Within r2SCAN, orthorhombic ZrCuGe (Pnma) is found to have a bulk modulus of 146 GPa.
Within r2SCAN, monoclinic Rb$_{3}$NpO$_{4}$(OH)$_{2}$·H$_{2}$O (P2$_{1}$/c) is found to have a bulk over shear modulus of 2.66, a longitudinal sound speed of 3.05 km/s, a transverse sound speed of 1.53 km/s, a mean sound speed of 1.71 km/s, a Debye temperature of 208 K and a minimum lattice thermal conductivity of 0.57 W/(m K).